{"formula": "α-cristobalite SiO2(101) with 4.9 single silanols per nm²", "case": "band of the O-H stretch of weakly hydrogen-bonded OH bonded to Si (the higher in wavenumber of 2 such; 2 modes per cell) at the reacting site after the step Sn-O-H* + HfCl4 → Sn-O-HfCl3* + HCl (earlier: SnCl4 binds at O-H and loses Cl as HCl, then H2O replaces the grafted group's Cl with OH, releasing HCl (three times)), 1.6 nm² cell", "xc": "r²SCAN+rVV10", "remark": "such values missed their lab check in r2SCAN+rVV10; the product may have lower forms", "harmonic wave number of the lowest-energy mode in the band [cm-1]": 3749, "highest harmonic frequency in the band [cm-1]": 3775}